With HSE06 on r2SCAN geometries, we obtain for an In atom (bonded to 6 O at 2.11 to 2.28 Å) in a-In-Ga-O (cation ratio In:Ga = 1:1) (no defects, quench #1) (remark: such values missed their lab check, which had only other elements; a learned potential made the glass) a ¹¹⁵In quadrupole coupling C_Q (eQV_zz/h) of 163 MHz.